DFT results

r2SCAN gives a Cu substitutional on In in InP (defect charge of -2) a Bader charge of P (mean over 4 atoms 2.3 Å from the defect's centre) of -0.74 e and a Bader charge of In (mean over 11 atoms 4.1 Å from the defect's centre) of 0.82 e.

r2SCAN on r2SCAN+rVV10 geometries gives a P atom (bonded to 3 O and C) of intact adsorbed BuPO3H2 on pristine molybdenum (110) substrate (at a coverage of 0.65/nm²) a Bader charge of P (ground state) of 3.47 e, a Bader charge of P (with the core hole, counting its charge) of 2.71 e and an adsorbate's gain of Bader electrons with the core hole (which overstates the charge transfer) of 0.52.

r2SCAN gives interstitial P in TiSi2 (Cmcm) (another low site, P takes a site of Si and pushes that atom out, P next to 3 Si and 4 Ti, host Si displaced off the lattice sites, 0.35 Å from the nearest ideal Si site) a Bader charge of P of -1.47 e and a Bader volume of P of 17.7 Å³.

r2SCAN predicts that P trapped at a vacancy of C in CTi (Fm-3m) (P adjacent to 6 Ti) has a Bader charge of P of -1.26 e and a Bader volume of P of 16.3 Å³.

r2SCAN predicts that substitutional phosphorus on an tantalum site in a-Ta75Si25 (mean of the per-site values) (remark: a learned potential made the glass) has a Bader charge of P of -1.41 e, a Bader volume of P of 17.8 Å³, a magnetic moment of P of 0 μB and a distance from P to its nearest atom of 2.42 Å.

r2SCAN gives a pair made of a Cd substitutional on Ga and an O substitutional on P in GaP (defect charge of -2) a Bader charge of P (mean over 2 atoms 4.3 Å from the defect's centre) of -0.81 e, a Bader charge of P (mean over 2 atoms 4.4 Å from the defect's centre) of -0.81 e, a Bader charge of Ga (one atom 4.4 Å from the defect's centre) of 0.80 e and a Bader charge of Ga (mean over 2 atoms 4.5 Å from the defect's centre) of 0.79 e.